According to r2SCAN+rVV10, Sr2InSbS5 in Cmc21 has a spontaneous polarisation of 29.3 μC/cm², a switching barrier upper bound of 109 meV/atom, a polar well depth upper bound of 109 meV/atom, an ideal switching field upper bound of 58.0 MV/cm and a non-polar reference's energy above the crystal of 109 meV/atom.
At the r2SCAN level, full-Heusler Fe₂TiSi shows a highest phonon frequency of 470 cm-1, a highest longitudinal phonon frequency at gamma of 444 cm-1, a mean phonon frequency of 298 cm-1, a Debye temperature of the mean phonon frequency of 571 K, a widest phonon gap of 0 cm-1 and a zero point energy of 55.4 meV/atom.
At the r2SCAN level, Y₂Cu₂O₂SeS in P4mm shows a mean on site force constant (Y) of 202 N/m, a mean on site force constant (Cu) of 39 N/m, a mean on site force constant (O) of 196 N/m, a mean on site force constant (Se) of 97 N/m and a mean on site force constant (S) of 107 N/m.
At the HSE06+SOC level, holes in Al2MoO6 in P42/mnm shows a Seebeck coefficient at 600 K (doping 1e+18 per cm³) of 649 μV/K, a Seebeck coefficient at 600 K (doping 1e+19 per cm³) of 451 μV/K, a Seebeck coefficient at 600 K (doping 1e+20 per cm³) of 257 μV/K and a Seebeck coefficient at 600 K (doping 1e+21 per cm³) of 91 μV/K.